First-principles data

CaO6OsRu (space group P312, No. 149) was studied in TASK (remark: doubtful), where its total magnetic moment per atom equals 0.0 μB per atom. LaLuO8V2 (space group I-4m2, No. 119) (+1% isotropic strain within the (001) plane) was studied in HSE, where its volume per atom equals 14 A^3/atom. Within PBEsol+U, AsRuSe (space group P2_1/c, No. 14) is found to have a computed band-gap energy of 0.7 eV. Cr2MnTe4 (space group P-1, No. 2) was studied in HSE, where its E_form equals -0.6 eV atom⁻¹. In3AlP3As (space group Cm) (on the lattice of In3AlP3Sb) was studied in r²SCAN, where its mean distance to the closest neighbouring atom equals 2.524 Å and its average As-site bond length (4 nearest neighbors) equals 2.642 Å. Within AM05, monoclinic AlNbO4 is found to have a computed Eg^dir of 3.818 eV. Within GGA-PBEsol, Cu4InSr (space group F-43m, No. 216) is found to have a ρ(300 K) of 17 μΩ cm. AlIr2Mg2 (space group Immm, No. 71) was studied in GGA-PBEsol, where its polycrystalline longitudinal sound velocity equals 4.633 km s⁻¹, its speed of sound (shear waves, polycrystal) equals 2.435 km s⁻¹ and its elastic-constant Debye temperature TD equals 317.1 K. Within GGA-PBEsol, Fe2MnPt5 (space group I4/mmm, No. 139) (remark: not the ground state) is found to have a bulk modulus B0 of 230 GPa. ordered Cs0.5K0.5AgTe (space group P-3m1, No. 164) (same cell size and shape as CsKNa2Te2) was studied in r²SCAN, where its lowest zone-center optical phonon frequency (negative if imaginary) equals 22.23 cm⁻¹. Within PBEsol+SOC, L12 Ni3Ti is found to have a density of states within about 0.2 eV of the Fermi energy of 0.508 states/eV per atom. Mg2N2Sr (space group P-3m1, No. 164) (under biaxial strain of +2% in the (0001) plane, other dimensions fixed) was studied in HSE, where its computed Eg^dir equals 2.635 eV. Within SevenNet-l3i5 (machine-learned potential), ZrOsSi (space group P-62m) is found to have a bulk modulus B0 of 207 GPa. Within GGA-PBEsol, ordered Ba0.75Sr0.25C2 (space group C2, No. 5) ([100]–[010] shear strain: +1.8%) is found to have an E(ε) − E(0) of 0.584 meV/atom and a τ of 0.482 GPa. Within AM05, Ba3Ti2O7 (space group I4/mmm) (remark: doubtful: it includes the strain energy of another functional's geometry) is found to have an E_form of -3.1 eV atom⁻¹. B2Nb4SSn (space group P-6m2, No. 187) was studied in PET-OMat-S (machine-learned potential), where its volume per atom equals 16 A^3/atom.